{"formula": "La-Au-In compound La₂AuIn₃", "sg": "Pmm2", "xc": "r²SCAN+rVV10", "elongation ratio of the Wulff shape": 1.01, "particle flatness (Wulff model)": 1.23, "proportion of the equilibrium particle surface occupied by the dominant facet type [%]": 42, "average surface energy of the equilibrium crystal shape [J m-2]": 1.007, "nanoparticle formation energy (size 5 nm) [eV per atom]": -0.526, "sphericity of the Wulff shape": 0.94}